Computed values

According to DFT-PBEsol, cubic indium antimonide in F-43m, no. 216 (in tension along [111], other stresses relaxed) has a true stress at 15% elongation of 7.80 GPa, a true stress at 17.5% elongation of 8.15 GPa, a true stress at 18.8% elongation of 8.19 GPa, a true stress at 20% elongation of 8.15 GPa and a true stress at 22.5% elongation of 7.05 GPa.
According to ωB97M-V//ωB97X-D3(BJ), gaseous GeF3(NH3) (name: amminetrifluorogermanium) (remark: not checked against measurements) has an adiabatic electron affinity EA_ad (anion fragments into a weakly bound complex) of 3.52 eV.
At the HSE06 on r2SCAN geometries level, an H atom (neighbours Zn at 1.75 Å (which has 4 O), In at 2.12 Å (5 O); nearest O at 2.40 and 2.56 Å) with the most spin in its sphere at interstitial H (charge 0; as H on metal; nearest metals Zn at 1.7 Å, In at 2.1 Å, Zn at 3.0 Å, Zn at 3.3 Å and In at 3.4 Å) in a-InZnO (In:Zn = 2:1) (remark: a learned potential made the glass; the structure isn't a minimum in HSE06; this form is never the stable one in HSE06) shows a one-third of the trace of the ¹H hyperfine tensor of 869 MHz, a smallest-magnitude eigenvalue of the ¹H hyperfine matrix of 867 MHz, a middle eigenvalue of the ¹H hyperfine matrix (ordered by magnitude) of 867 MHz and a ¹H hyperfine interaction along the principal axis of strongest coupling of 873 MHz.
According to DFT-HSE06, a Ge-on-Al substitution (Ge_Al) in alpha-alumina in R-3c, no. 167 (charge 0, spin 1/2, about C3 symmetry, nucleus: Al with 6 O at 1.86 to 1.97 Å, 2.75 Å from the atom with the most spin) (remark: this charge is never the stable one; the isotropic part lacks core polarization) has an aluminum-27 A-tensor principal value closest to zero of -1.84 MHz, an intermediate-magnitude principal component of A(²⁷Al) of -3.58 MHz and a largest-magnitude principal component of A(²⁷Al) of -3.58 MHz.
At the r2SCAN+rVV10//rev-vdW-DF2 level, bond scission in CHC* to give CH* and a carbon adatom on Mo(110) with a pre-existing oxygen adlayer of 6.2 atoms per nm² (1.12 nm² cell) (remark: the same calculation in rev-vdW-DF2 missed its lab check on clean surfaces' barriers) shows an Ea from the adsorbed reactant of 1.48 eV and a transition-state destabilisation relative to the clean surface, both energies referenced to the gas (positive = less stable) of 0.87 eV.
According to r2SCAN+rVV10, Nb single atom + V_S(top) in free-standing 1T-PtS2 monolayer (where it lands from below) has a Bader effective charge of Nb, positive for electron loss of 1.33 e, an atomic moment of niobium by Hirshfeld analysis of 2.06 μ_B, a net spin magnetization of 3 μ_B, a shortest Nb-S distance of 2.35 angstrom and a shortest Nb-Pt distance of 2.71 angstrom.
According to CCSD(T)//ωB97X-D3(BJ), the gas-phase DEA channel GeF(NH2) + e⁻ → GeF + NH2⁻ (remark: not checked against measurements) has a thermochemical threshold at 0 K of 3.18 eV.
At the r2SCAN with semicore states level, a Zn atom (bonded to 4 O at 1.94 to 2.02 Å) (the 3rd highest in coupling of 3 such) in amorphous In-Zn oxide (In:Zn = 1:3) (defect-free, quenched sample 4) (remark: such values missed their lab check; a learned potential made the glass) shows a ⁶⁷Zn C_Q of 15.1 MHz.
At the harmonic transition-state theory on RPBE//rev-vdW-DF2 level, the dissociation of adsorbed CNH into adsorbed CN and H on Mo/N-terminated β-Mo2N(001) (remark: the program warned about an electronic state) shows a log10 kf(200 °C) in s⁻¹ of 5.5, a log10 kf(300 °C) in s⁻¹ of 6.9 and a log10 kf(400 °C) in s⁻¹ of 7.9.
At the ωB97M(2)//PBE0-D3(BJ) level, the gas-phase reaction Ir(acac)(cod) + NH3 → Ir(NH2)(cod) + Hacac (acac: acetylacetonato, cod: 1,5-cyclooctadiene) (remark: not checked against measurements; a species has a lower, rearranged form) shows a reaction enthalpy at 298 K of 192.1 kJ/mol.
According to DFT-HSE06, a vacancy of Ge in diamond-cubic Ge in Fd-3m (in its lowest form at each charge) (remark: the spin is unsure) has a change in defect formation energy at -1.5% volumetric strain under hydrostatic deformation, charge state 0 of -156 meV, a change in defect formation energy at +1.5% volumetric strain under hydrostatic deformation, charge state 0 of 132 meV, a formation energy relative to the unstrained crystal at -2% biaxial strain in the (001) plane, most stable orientation, defect charge 0 of -712 meV, a formation energy relative to the unstrained crystal at +2% biaxial strain in the (001) plane, most stable orientation, defect charge 0 of 28 meV, a change in defect formation energy at -1% strain under uniaxial stress along [110] for charge state 0, most favorable orientation of -158 meV and a change in defect formation energy at +1% strain under uniaxial stress along [110] for charge state 0, most favorable orientation of 9 meV.
According to DFT-PBEsol, Ca/Hf co-substituted wurtzite GaN with cation-site fractions of 25% Ca and 25% Hf (stress-free, one quasi-random Ga24Ca12Hf12N48 cell, single domain) (remark: not checked against measurements) has an e33 of 1.91 C/m², an e31 of -0.54 C/m², an e15 of -0.25 C/m² and an effective piezoelectric stress coefficient e31,f of a clamped film of -1.88 C/m².
At the a collision-limit estimate on PBE0-D3(BJ) level, the gas-phase reaction ScCl3(PH3) → ScCl3 + PH3 (remark: not checked against measurements) shows an upper limit of log10 k∞ (k∞ in s⁻¹) at 200 °C of 6.9, an upper limit of log10 k∞ (k∞ in s⁻¹) at 300 °C of 8.6 and an upper limit of log10 k∞ (k∞ in s⁻¹) at 400 °C of 9.9.
According to PBEsol ΔSCF on r2SCAN+rVV10 geometries, a surface N atom (bonded to 3 Al, and to Ti of the adsorbate; level with the adsorbate-free surface's top heavy atom; one of 2 alike) beside intact adsorbed TiCl4 on bare AlN(10-10) surface (coverage 1.08 per nm²) (remark: its lab check passed, but had no case like this; partly dissociated, with a bond stretched by over 18%) has a N 1s binding energy (referenced to the vacuum level of the adsorbate-free surface, calibrated to one measured line) of 401.71 eV and a N 1s CLS relative to the substrate component of 0.35 eV.
According to LAK on r2SCAN geometries, an O atom (neighbours Zn at 1.90 Å (which has 4 O), Zn at 1.98 Å (3 O), Zn at 2.01 Å (4 O), In at 2.36 Å (6 O); 3.77 Å from the defect) at an O vacancy holding one H (charge 0; as H on metal; the missing O was bonded to 1 In and 3 Zn; nearest metals Zn at 2.0 Å, Zn at 2.2 Å, Zn at 2.3 Å, In at 2.4 Å and Zn at 2.7 Å) in a-InZnO (In:Zn = 1:2) (remark: a learned potential made the glass; it may ionize in a larger cell; this form is never the stable one in HSE06) has an atomic s spin population ρs in the PAW sphere of 0.006 electrons and a p-orbital spin population in the atom's PAW sphere of 0.067 electrons.
At the DFT-HSE06 level, V_Ga + H near the interface of an amorphous Al2O3 film on amorphous InGaZnO4 (2.2 Å into the amorphous InGaZnO4 from interface 1) (remark: one site in one model; includes a wider rearrangement of the stack; the passivant doesn't stay bonded at the defect; not checked against measurements) shows an E_bind of H (isolated-atom reference, positive = stable against loss of the atom), same charge 0 with and without the atom of 4.42 eV.